Computed values

SnGe₂Br₆ (space group C2/m); r²SCAN+rVV10 (remark: doubtful); hole eff. mass (directional harmonic avg.): 1.588 m_0
Pb₃CdSSe₃ (space group Imm2), +1% uniaxial strain along [100]; rVV10 (remark: doubtful); hole eff. mass (directional harmonic avg.): 0.240 m_0
LiAs₃O₈ (space group C2/m); MGGAC (remark: doubtful); hole eff. mass (directional harmonic avg.): 2.495 m_0
lead gallium tantalum oxide (Pb₄GaTaO₈) (space group Cmmm); MS0; hole eff. mass (directional harmonic avg.): 0.452 m_0
barium lutetium sulfide (Ba₂Lu₂S₅) (space group Ima2); DFT (PBEsol); hole eff. mass (directional harmonic avg.): 0.466 m_0
lanthanum lithium cadmium arsenide (LaLiCdAs₂) (space group P3m1), +1.5% biaxial strain in the (0001) plane, other dimensions held; DFT (PBEsol); hole eff. mass (directional harmonic avg.): 0.229 m_0; total energy per atom referenced to zero strain: 4.489 meV/atom; direction-averaged in-plane stress σip (positive for tension): 2.056 GPa
8H-ZnS (space group P6₃mc), -2.4% biaxial strain in the (11-20) plane; DFT-LDA; hole eff. mass (directional harmonic avg.): 0.387 m_0; vs observed: unstrained ZnS (phase not stated): hole mass 0.57 m_e (weighted average)
PbV2O6 (space group P-31m); rMS-RPBEl; hole eff. mass (directional harmonic avg.): 0.609 m_0
RbKMg2BiSb (space group Amm2); r2SCAN meta-GGA (remark: doubtful); hole eff. mass (directional harmonic avg.): 0.494 m_0
C₁₀H₁₀Br₂N₂Pd (space group C2/m); r²SCAN+rVV10 (remark: doubtful); hole eff. mass (directional harmonic avg.): 4.346 m_0
calcium titanium nitride (CaTiN₂) (space group P3m1); DFT (PBEsol); hole eff. mass (directional harmonic avg.): 0.693 m_0
cesium lanthanum cadmium chloride (CsLaCdCl₆) (space group P312); r2SCAN meta-GGA (remark: doubtful); hole eff. mass (directional harmonic avg.): 6.191 m_0
C₂HgN₂Se₂ (space group P2₁/c); HSE06+D3(BJ); hole eff. mass (directional harmonic avg.): 1.140 m_0
Ca₂TiO₃F₂ (space group P4/nmm); r2SCAN meta-GGA; hole eff. mass (directional harmonic avg.): 1.413 m_0
GaAl5P5As (space group P3m1), -3.6% biaxial strain in the (0001) plane; MS2; hole eff. mass (directional harmonic avg.): 0.403 m_0
sodium silver zinc fluoride (NaAgZn₂F₆) (space group P4/mmm); r2SCAN meta-GGA (remark: doubtful); hole eff. mass (directional harmonic avg.): 1.197 m_0
PbSb2O6 (space group P-31m), at 7.5 GPa; DFT-LDA; hole eff. mass (directional harmonic avg.): 0.695 m_0
calcium zinc sulfide (Ca₄ZnS₅) (space group R3̄m); vdW-DF-cx; hole eff. mass (directional harmonic avg.): 0.546 m_0
SrHfP2O8 (space group P-3); AM05; hole eff. mass (directional harmonic avg.): 2.158 m_0
tungsten chromium oxide (W₃CrO₁₂) (space group Cm), at 20 GPa; r2SCAN meta-GGA (remark: doubtful); hole eff. mass (directional harmonic avg.): 1.545 m_0
chalcopyrite MgSiP₂; PBEsol+D3(BJ); hole eff. mass (directional harmonic avg.): 0.343 m_0; optical transition energy (median): 4.434 eV
Pb₃H₄Br₂ (space group P3̄m1); MS2; hole eff. mass (directional harmonic avg.): 0.571 m_0
barium lead telluride (BaPb₂Te₃) (space group P3̄m1), +1% biaxial strain in the (0001) plane; r2SCAN meta-GGA; hole eff. mass (directional harmonic avg.): 0.352 m_0; optical transition energy (median): 3.185 eV; total energy per atom referenced to zero strain: 1.109 meV/atom; direction-averaged in-plane stress σip (positive for tension): 0.480 GPa
sodium indium bismuth bromide (Na₂InBiBr₆) (space group R3); r2SCAN meta-GGA; hole eff. mass (directional harmonic avg.): 0.845 m_0; Voigt–Reuss–Hill shear modulus: 5.35 GPa; polycrystalline Young's modulus (Hill): 14.54 GPa; elastic tensor component C11: 23.64 GPa; elastic tensor component C12: 14.62 GPa